Task: estimate the harmonic transition-state theory on rev-vdW-DF2 result for the reaction HCOOH* + Cl* → HCOO* + HCl* on the Rh(211) surface (remark: this method missed its lab check on barriers; freeing the products takes more than this barrier; a reactant or product has no intact minimum).
Answer: log10 of the forward rate constant in s⁻¹ (200 °C, per site at unit coverages) 4.1, log10 of the forward rate constant in s⁻¹ (300 °C, per site at unit coverages) 5.6 and log10 of the forward rate constant in s⁻¹ (400 °C, per site at unit coverages) 6.7

Task: estimate the harmonic transition-state theory on optB88-vdW//rev-vdW-DF2 result for the reaction Al(CH3CH(CH2)CH3)3* + ScCp2Cl* → Al(CH3CH(CH2)CH3)3Cl* + ScCp2* on Al/Sc-terminated Al3Sc(111) (remark: the same calculation in rev-vdW-DF2 missed its lab check on barriers; the path may rise further; only an estimate, as no saddle converged).
Answer: log10 of the forward rate constant in s⁻¹ (200 °C, per site at unit coverages) 7.3, log10 of the forward rate constant in s⁻¹ (300 °C, per site at unit coverages) 8.3, log10 of the forward rate constant in s⁻¹ (400 °C, per site at unit coverages) 9.0 and log10 of the backward rate constant in s⁻¹ (300 °C, per site at unit coverages) 12.2

Task: estimate the harmonic transition-state theory on r2SCAN+rVV10//rev-vdW-DF2 result for SiCl3N(C(CH3)(NCH(CH3)2))(CH(CH3)2)* → iPr-amd* + SiCl3* on the Si-terminated CoSi2(111) surface (iPr-amd: N,N'-diisopropylacetamidinate) (remark: the same calculation in rev-vdW-DF2 missed its lab check on barriers; a lower, chelated state may have been missed; a lower path, on which other bonds change too, may exist).
Answer: log10 of the forward rate constant in s⁻¹ (200 °C) -14.6, log10 of the forward rate constant in s⁻¹ (300 °C) -10.0 and log10 of the forward rate constant in s⁻¹ (400 °C) -6.8

Task: estimate the harmonic transition-state theory on rev-vdW-DF2 result for the reaction Al(iPr-amd)I2* → Al(iPr-amd)I* + I* on Al/Co-terminated CoAl(110) (iPr-amd: N,N'-diisopropylacetamidinate) (remark: this method missed its lab check on barriers; an adsorbate has partly split; the program warned about an electronic state).
Answer: log10 of the forward rate constant in s⁻¹ (200 °C) 10.5, log10 of the forward rate constant in s⁻¹ (300 °C) 10.9 and log10 of the forward rate constant in s⁻¹ (400 °C) 11.1

Task: estimate the harmonic transition-state theory on r2SCAN+rVV10//rev-vdW-DF2 result for the decomposition of surface-bound Ti(CH3)2 to surface-bound Ti(CH3) and CH3 on silicon-terminated C54-TiSi2(111) (remark: the same calculation in rev-vdW-DF2 missed its lab check on barriers; the saddle is mainly another motion than the bond's breaking).
Answer: log10 of the forward rate constant in s⁻¹ (200 °C) 7.5, log10 of the forward rate constant in s⁻¹ (300 °C) 8.5, log10 of the forward rate constant in s⁻¹ (400 °C) 9.2 and log10 of the backward rate constant in s⁻¹ (300 °C, per site at unit coverages) 4.4

Q: What does harmonic transition-state theory on RPBE//rev-vdW-DF2 give for SiI2N(CH3)2* → SiIN(CH3)2* + I* on the Si-terminated (10-11) surface of hexagonal MoSi2?
A: The log10 of the forward rate constant in s⁻¹ (200 °C) is 12.3, the log10 of the forward rate constant in s⁻¹ (300 °C) is 12.3 and the log10 of the forward rate constant in s⁻¹ (400 °C) is 12.4.

Task: estimate the harmonic transition-state theory on optB88-vdW//rev-vdW-DF2 result for the reaction Ru(Me-amd)2(CO)2* → Ru(Me-amd)(CO)2* + Me-amd* on Ru(10-15) (Me-amd: N,N'-dimethylacetamidinate) (remark: the same calculation in rev-vdW-DF2 missed its lab check on barriers).
Answer: log10 of the forward rate constant in s⁻¹ (200 °C) 12.2, log10 of the forward rate constant in s⁻¹ (300 °C) 12.4, log10 of the forward rate constant in s⁻¹ (400 °C) 12.5, log10 of the backward rate constant in s⁻¹ (300 °C, per site at unit coverages) -4.4 and log10 of the reaction probability per collision from the gas (300 °C) 0.0

Task: estimate the harmonic transition-state theory on r2SCAN+rVV10//rev-vdW-DF2 result for the reaction Ni(iPr-amd)2* + H* → Ni(iPr-amd)* + HiPr-amd* on Ni/Si-terminated NiSi(111) (HiPr-amd: N,N'-diisopropylacetamidine, iPr-amd: N,N'-diisopropylacetamidinate) (remark: the same calculation in rev-vdW-DF2 missed its lab check on barriers; the path may rise further; the barrier may be far too high, as the path may not begin at the reactant's lowest pose; only an estimate, as no saddle converged).
Answer: log10 of the forward rate constant in s⁻¹ (200 °C, per site at unit coverages) -6.0, log10 of the forward rate constant in s⁻¹ (300 °C, per site at unit coverages) -2.9, log10 of the forward rate constant in s⁻¹ (400 °C, per site at unit coverages) -0.7 and log10 of the backward rate constant in s⁻¹ (300 °C, per site at unit coverages) -22.7

Task: estimate the harmonic transition-state theory on optB88-vdW//rev-vdW-DF2 result for SiH2F2* dissociation to SiHF2* + H* on Si-terminated PtSi(011) (cell axes ordered b < a < c) (remark: the same calculation in rev-vdW-DF2 missed its lab check on barriers).
Answer: log10 of the forward rate constant in s⁻¹ (200 °C) 7.6, log10 of the forward rate constant in s⁻¹ (300 °C) 8.3, log10 of the forward rate constant in s⁻¹ (400 °C) 8.8, log10 of the backward rate constant in s⁻¹ (300 °C, per site at unit coverages) -1.0 and log10 of the reaction probability per collision from the gas (300 °C) -4.3

Task: estimate the harmonic transition-state theory on RPBE//rev-vdW-DF2 result for the splitting of adsorbed SiHCl3 into adsorbed SiCl3 and one hydrogen adatom on the silicon-terminated (210) face of TiSi (axis lengths b < c < a).
Answer: log10 of the forward rate constant in s⁻¹ (200 °C) 12.8, log10 of the forward rate constant in s⁻¹ (300 °C) 12.8, log10 of the forward rate constant in s⁻¹ (400 °C) 12.8, log10 of the backward rate constant in s⁻¹ (300 °C, per site at unit coverages) 9.5 and log10 of the reaction probability per collision from the gas (300 °C) -2.4

Q: What does harmonic transition-state theory on rev-vdW-DF2 give for the CHNH* fragmentation step giving CH* + NH* on a HfN(100) slab with an Hf/N mixed termination (remark: this method missed its lab check on barriers; the program warned about an electronic state; a much lower path may exist)?
A: The log10 of the forward rate constant in s⁻¹ (200 °C) is -8.5, the log10 of the forward rate constant in s⁻¹ (300 °C) is -4.7, the log10 of the forward rate constant in s⁻¹ (400 °C) is -2.1 and the log10 of the backward rate constant in s⁻¹ (300 °C, per site at unit coverages) is 3.3.

Task: estimate the harmonic transition-state theory on optB88-vdW//rev-vdW-DF2 result for the reaction CH3CH2OH* + Br* → CH3CH2O* + HBr* on the W(110) surface (remark: the same calculation in rev-vdW-DF2 missed its lab check on barriers).
Answer: log10 of the forward rate constant in s⁻¹ (200 °C, per site at unit coverages) 1.3, log10 of the forward rate constant in s⁻¹ (300 °C, per site at unit coverages) 3.4, log10 of the forward rate constant in s⁻¹ (400 °C, per site at unit coverages) 4.9 and log10 of the backward rate constant in s⁻¹ (300 °C, per site at unit coverages) 10.3

Task: estimate the harmonic transition-state theory on r2SCAN+rVV10//rev-vdW-DF2 result for the dissociation of adsorbed MoO2Br2 into adsorbed MoO2Br and Br on C2H5-precovered Mo(110) (3.6 C2H5 per nm²) (1.12 nm² cell) (remark: the same calculation in rev-vdW-DF2 missed its lab check on clean surfaces' barriers; the layer rearranges into a higher form than its reference, and a lower one may exist; the barrier may be too high, as the path starts above the reactants' lowest state; the saddle has no imaginary mode on a rigid slab; may be too fast, as any rise to the separated fragments isn't counted).
Answer: log10 of the forward rate constant in s⁻¹ (200 °C) 4.1, log10 of the forward rate constant in s⁻¹ (300 °C) 5.6 and log10 of the forward rate constant in s⁻¹ (400 °C) 6.6

Q: What does harmonic transition-state theory on rev-vdW-DF2 give for the reaction CH3NC(CH3)NCH* + O* → CH3NC(CH3)NC* + OH* on the Ir(111) surface (remark: this method missed its lab check on barriers)?
A: The log10 of the forward rate constant in s⁻¹ (200 °C, per site at unit coverages) is -1.2, the log10 of the forward rate constant in s⁻¹ (300 °C, per site at unit coverages) is 1.4, the log10 of the forward rate constant in s⁻¹ (400 °C, per site at unit coverages) is 3.2 and the log10 of the backward rate constant in s⁻¹ (300 °C, per site at unit coverages) is 2.5.

Q: What does harmonic transition-state theory on RPBE//rev-vdW-DF2 give for the elementary step NH* + O* → OH* + N* on Mo5Si3(110) with Si termination?
A: The log10 of the forward rate constant in s⁻¹ (200 °C, per site at unit coverages) is -5.4, the log10 of the forward rate constant in s⁻¹ (300 °C, per site at unit coverages) is -2.2, the log10 of the forward rate constant in s⁻¹ (400 °C, per site at unit coverages) is 0.2 and the log10 of the backward rate constant in s⁻¹ (300 °C, per site at unit coverages) is 4.6.

Q: What does harmonic transition-state theory on RPBE//rev-vdW-DF2 give for dissociation of adsorbed HCO into CO* and H* on Al-terminated RuAl(100)?
A: The log10 of the forward rate constant in s⁻¹ (200 °C) is 11.1, the log10 of the forward rate constant in s⁻¹ (300 °C) is 11.7, the log10 of the forward rate constant in s⁻¹ (400 °C) is 12.1 and the log10 of the backward rate constant in s⁻¹ (300 °C, per site at unit coverages) is 10.3.